Formula; Symmetry; Functional; ρ_calc [g/cm³]; Decomposition energy ΔEd (compound minus competing phases) [meV per atom]; Cohesive energy per atom [eV atom⁻¹]
Li2CaGd3Ru2O12; P1; r²SCAN; 6.67; 8; 5.73